First-principles data

PBE0-D3(BJ)/SMD//B3LYP-D4 gives aqueous-phase In–As bond scission in the InAs cluster model In(OH)<sub>2</sub>(H<sub>2</sub>O)-AsH<sub>2</sub> by CH3COOH (3 additional explicit H₂O, etchant at 1 mol L⁻¹, path starting with binding of the new group at the metal center) (remark: this method missed its lab check; the vibrations don't confirm a saddle; includes the metal's uptake of water; the metal may hold too few waters) a Gibbs energy of the fourth transition state relative to the separated reactants (In-As breaks, 25 °C) of 29.2 kJ/mol.
r2SCAN+rVV10 predicts that SiMe3(NHSiMe3) adsorbed on a free sheet of graphene (coverage 0.77 × 10¹⁴ cm⁻², molecular state) has a deformation energy of the surface of 0.00 eV, a deformation energy of the adsorbate of 0.04 eV, an interaction energy of the deformed adsorbate and surface of -0.55 eV and a nonlocal dispersion term of the adsorption energy of -0.39 eV.
r2SCAN on r2SCAN+rVV10 geometries gives a free-standing (111) slab of polar orthorhombic (Pca21) ZrO<sub>2</sub> with 5 cation layers (polar axis along c, under +1.5% biaxial strain, clean surfaces) (remark: not checked against measurements; includes the effect of the field from its faces' net charge) an excess energy per surface area (mean of both faces, relative to the equally strained crystal) of 1.383 J/m² and an energy relative to the bulk monoclinic (P21/c) phase without strain of 467.6 meV per cation.
optB88-vdW//r2SCAN+rVV10 predicts that the reaction [C4H7O]* + Hf(NEtMe)4 → NEtMe* + [C4H7O]Hf(NEtMe)3* (Hf(NEtMe)4 = tetrakis(ethylmethylamido)hafnium) at a full inhibitor layer of butanal (bound by butanal → C4H7O* + ½ H2; 4.0 per nm²), less one molecule per cell, on bare W(110) slab (supercell area of 1.48 nm²) (remark: not checked against measurements; from a constrained structure, not a true saddle) has a transition-state energy (relative to the separated reactants) of 1.23 eV and an activation barrier (from the adsorbed state) of 2.58 eV.
PBE0-D3(BJ) gives the gas-phase reaction SiH3(CH2SiMe3) → SiH3 + CH2SiMe3 a Si-C distance to the leaving ligand in the reactant of 1.866 Å, a total Wiberg-Mayer bond order to the leaving ligand of 0.94, a relaxed force constant of the bond that breaks of 284 N/m, a Bader charge on the leaving ligand in the reactant of -0.68 e and an electronic dissociation energy to unrelaxed fragments of 415 kJ/mol.
ωB97M-V/C-PCM//B3LYP-D4 gives the process HF + SiHBr(SiH<sub>3</sub>)<sub>2</sub> → HBr + SiHF(SiH<sub>3</sub>)<sub>2</sub> in the aqueous phase (non-ionized species at 1 mol·L⁻¹ in pure water, solvent not modeled explicitly) (remark: checked against only a few measurements) a Gibbs energy of reaction at 25 °C of -16.4 kJ/mol.
r2SCAN+rVV10//rev-vdW-DF2 predicts that the NH<sub>2</sub>(ads) layer on TiSi(210) (Si-term., b < c < a) (A = 0.97 nm²) (remark: not checked against measurements; lies above a mixture of thinner and denser layers in rev-vdW-DF2) has a mean formation energy per adsorbate (10.3 per nm², against NH3(g) and H2(g)) of -0.30 eV.
HSE06-D3(BJ)//r2SCAN+rVV10 predicts that the reaction HfCl4 → HfCl4* (between the inhibitors) at a full inhibitor layer of trimethoxy(propyl)silane (bound by Si(nPr)(OMe)3 + H* → SiC5H13O2* + CH4O; 2.0 per nm²) on non-crystalline TiO<sub>2</sub> with 4.1 surface OH groups per square nanometer (supercell area of 1.46 nm²) (remark: not checked against measurements; one patch of a glass that a learned potential made) has a reaction energy (from the separated reactants to the adsorbed products) of -2.14 eV.
harmonic transition-state theory on rev-vdW-DF2 gives the reaction SiH2I2* → SiHI2* + H* on Si-terminated Mo3Si(110) (remark: this method missed its lab check on barriers; it probably has a faster way to split) a log10 of the forward rate constant in s⁻¹ (200 °C) of 12.4, a log10 of the forward rate constant in s⁻¹ (300 °C) of 12.6, a log10 of the forward rate constant in s⁻¹ (400 °C) of 12.7, a log10 of the backward rate constant in s⁻¹ (300 °C, per site at unit coverages) of 10.6 and a log10 of the reaction probability per collision from the gas (300 °C) of 0.0.
optB88-vdW//PBE0-D3(BJ) predicts that the gas-phase reaction Al(CH3O)Cl2 → Al(CH3O)Cl + Cl (remark: not checked against measurements) has a reaction enthalpy at 298 K of 465.3 kJ/mol.
BEEF-vdW + harmonic transition-state theory on rescaled rev-vdW-DF2 geometries and vibrations predicts that B out-diffusion at the Al/Ni-terminated NiAl(110) surface (areal density 1.4 B atoms/nm², from the strongest binding site no more than 2.15 Å below the surface to the strongest one on it) (remark: not checked against measurements) has a log10 of the rate constant in s⁻¹ (200 °C) of 11.7, a log10 of the rate constant in s⁻¹ (300 °C) of 12.0 and a log10 of the rate constant in s⁻¹ (400 °C) of 12.1.
rev-vdW-DF2 gives CH<sub>2</sub>CHC(C)O adsorbed on the Ru(10-15) surface (remark: this method missed its lab check) a formation energy (against CH4(g), H2O(g) and H2(g)) of 2.80 eV.
HISS predicts that a near-interface Si dangling-bond defect (three C neighbors) in the polar-face SiO<sub>2</sub>/4H-SiC stack after substitution of N for the undercoordinated atom (at a depth of 0.8 Å in 4H-SiC, measured from interface 1 between its Si face (0001) and SiO<sub>2</sub>) (remark: one site in one model; shallow levels aren't counted) has a stable charge with the Fermi level at the VBM of 4H-SiC of 1 e and a stable charge with the Fermi level at the CBM of 4H-SiC of -1 e.
DFT-PBEsol gives B-site Na (Na<sub>B</sub>) in cubic boron nitride (F-43m, no. 216) (defect charge +1, spin magnetic moment 3 μ<sub>B</sub>) (remark: its small supercell probably lowers the symmetry; from a small supercell, whose images affect the defect strongly) a distance from Na to N (the 3 nearest N) of 1.90 Å, a stretching force constant between Na and N (the 3 nearest N) of 15.2 eV/Å², a distance from Na to N (the 4th nearest N) of 1.91 Å and a stretching force constant between Na and N (the 4th nearest N) of 13.8 eV/Å².
rev-vdW-DF2//r2SCAN+rVV10 gives dimethylbis(methylcyclopentadienyl)hafnium adsorbed on amorphous Al2O3 with 7.2 OH per nm² (2.22 nm² cell) (remark: not checked against measurements; includes a surface proton's move; one patch of a glass that a learned potential made; the slab has a lower form) a molecular adsorption energy (negative if bound) of -0.93 eV.
r2SCAN+rVV10 predicts that TiN(111), with a full layer of F in the places of the next N (remark: an idealized termination) has a work function of 4.28 eV.